DFT results

We ran GGA-PBEsol on FeAg2ZnO4 (iron silver zinc oxide) [P2/m] (spins 120° spiral) and found that its average nearest-neighbor distance ⟨dNN⟩ is 1.946 Å.
When C22H8NiO6S12 [P2_1/c] is calculated with MGGAC (remark: doubtful: the result may have an error that comes from the set-up or the analysis), the me* is 2.23 m₀.